{"formula": "NbMoV8Si6", "sg": "I-42m", "xc": "PET-MAD-S 1.6 (machine-learned potential)", "mean atomic volume [Å³ per atom]": 13.5}
{"formula": "Ni₃CoMoSi₇", "sg": "R3m", "case": "neutral native Co interstitial, supercell size: 36 atoms, reference: pure elements", "xc": "SevenNet-0 (machine-learned potential)", "formation enthalpy [eV]": -0.50}
{"formula": "SnSi₂Ge₃", "sg": "Pmn2₁", "case": "(100) surface plane, d_slab = 8.1 Å, hydrogen termination", "xc": "LAK", "remark": "doubtful: it includes the strain energy of another functional's geometry", "surface energy γ relative to the bulk crystal and gas-phase H₂ [J/m2]": 0.130}
{"formula": "Mg6S5Se", "sg": "P3m1", "case": "neutral S interstitial, 36-atom cell", "xc": "HSE06@PBE", "calculated largest spacing between adjacent energy levels near the Fermi level [eV]": 3.298, "calculated gap between the highest occupied and lowest unoccupied levels [eV]": 3.298}